DFT results

rhombohedral PZT 50/50 in R3m, rhombohedral, point defect W_{Ti} by r2SCAN with HSE06 band edges (remark: a charge may not be stable; such peaks were too low in GaN) -> emission peak if radiative (hole capture at charge +1) 2.22 eV
tetragonal perovskite lead titanate, point defect W_{Pb} by r2SCAN with HSE06 band edges (remark: such peaks were too low in GaN) -> emission peak if radiative (hole capture at charge +2) 0.90 eV
cubic calcium fluoride, point defect Ta_{i} by r2SCAN with HSE06 band edges (remark: a lower state may be missing; an unsure finite-size correction; such peaks were too low in GaN) -> emission peak if radiative (hole capture at charge +2) 4.53 eV
polar orthorhombic hafnium oxide in Pca21, orthorhombic, point defect Bi_{Hf} by r2SCAN with HSE06 band edges (remark: such peaks were too low in GaN; this method missed its lab check on levels) -> emission peak if radiative (electron capture at charge +1) 3.12 eV
rhombohedral yttrium oxyfluoride, point defect C_{i} by r2SCAN with HSE06 band edges (remark: a lower state may be missing; such peaks were too low in GaN) -> emission peak if radiative (electron capture at charge +2) 2.09 eV
B-tantalum pentoxide, point defect Sc_{Ta} by r2SCAN with HSE06 band edges (remark: a charge may not be stable; such peaks were too low in GaN) -> emission peak if radiative (electron capture at charge -1) 2.25 eV
wurtzite cadmium selenide in P63mc, hexagonal, point defect Mo_{Cd} by r2SCAN+rVV10 with HSE06 band edges (remark: such peaks were too low in GaN) -> emission peak if radiative (hole capture at charge +1) 0.59 eV
sinoite (disilicon dinitride oxide), point defect Cl_{i} by r2SCAN with HSE06 band edges (remark: a lower state may be missing; such peaks were too low in GaN) -> emission peak if radiative (electron capture at charge 0) 3.20 eV
wurtzite CdS in P63mc, Mo on Cd's site by r2SCAN+rVV10 with HSE06 band edges (remark: such peaks were too low in GaN) -> emission peak if radiative (hole capture at charge +1) 0.92 eV
α-Ga2O3 in R-3c, interstitial Cl by r2SCAN with HSE06 band edges (remark: a lower state may be missing; the guest may have taken a host atom's site; such peaks were too low in GaN) -> emission peak if radiative (hole capture at charge -1) 1.48 eV
YAG (YAG), point defect Ru_{Y} by r2SCAN with HSE06 band edges (remark: such peaks were too low in GaN) -> emission peak if radiative (electron capture at charge +1) 2.48 eV
B1 magnesium oxide, point defect Cr_{Mg} by r2SCAN with HSE06 band edges (remark: such peaks were too low in GaN; this method missed its lab check on levels) -> emission peak if radiative (hole capture at charge 0) 3.29 eV
2H-molybdenum diselenide in P63/mmc, hexagonal, point defect Al_{Mo} by r2SCAN+rVV10 with HSE06 band edges (remark: the carriers may be the host's own; such peaks were too low in GaN; this method missed its lab check on levels) -> emission peak if radiative (electron capture at charge 0) 0.83 eV
rhombohedral aluminum fluoride, point defect Ta_{Al} by r2SCAN with HSE06 band edges (remark: an unsure finite-size correction; such peaks were too low in GaN) -> emission peak if radiative (electron capture at charge +2) 4.20 eV
zinc-blende gallium phosphide, point defect O_{P} by r2SCAN with HSE06 band edges (remark: such peaks were too low in GaN; this method missed its lab check on levels) -> emission peak if radiative (hole capture at charge 0) 0.98 eV
zinc-blende GaAs in F-43m, Cr on Ga's site by r2SCAN with HSE06 band edges (remark: such peaks were too low in GaN; this method missed its lab check on levels) -> emission peak if radiative (hole capture at charge -1) 0.69 eV
h-boron nitride in P63/mmc, hexagonal, point defect Ca_{B} by r2SCAN+rVV10 with HSE06 band edges (remark: such peaks were too low in GaN; this method missed its lab check on levels) -> emission peak if radiative (electron capture at charge 0) 2.44 eV
3C-SiC in F-43m, Ca on C's site by r2SCAN with HSE06 band edges (remark: an unsure finite-size correction; such peaks were too low in GaN) -> emission peak if radiative (electron capture at charge +3) 1.06 eV
CuAu-ordered GaAlAs2, point defect Zn_{i}, alloy with ordered site occupancies by r2SCAN with HSE06 band edges (remark: a lower state may be missing; a charge may not be stable; such peaks were too low in GaN) -> emission peak if radiative (hole capture at charge +1) 0.87 eV
molybdenite (molybdenum disulfide) in P63/mmc, hexagonal, point defect Ba_{Mo} by r2SCAN+rVV10 with HSE06 band edges (remark: not converged with the cell's size; such peaks were too low in GaN) -> emission peak if radiative (electron capture at charge 0) 1.03 eV
t-zirconia, point defect B_{O} by r2SCAN with HSE06 band edges (remark: an unsure finite-size correction; such peaks were too low in GaN) -> emission peak if radiative (hole capture at charge +4) 3.67 eV
tetragonal barium titanate, point defect Cr_{Ba} by r2SCAN with HSE06 band edges (remark: the perfect host is probably unstable at 0 K; such peaks were too low in GaN; this method missed its lab check on levels) -> emission peak if radiative (electron capture at charge +2) 0.93 eV
monoclinic HZO in P21, monoclinic, point defect Ta_{Zr}, alloy with ordered site occupancies by r2SCAN with HSE06 band edges (remark: such peaks were too low in GaN; this method missed its lab check on levels) -> emission peak if radiative (hole capture at charge 0) 3.77 eV
ferroelectric lithium tantalate in R3c, rhombohedral, point defect Sb_{Ta} by r2SCAN with HSE06 band edges (remark: such peaks were too low in GaN) -> emission peak if radiative (hole capture at charge -2) 2.96 eV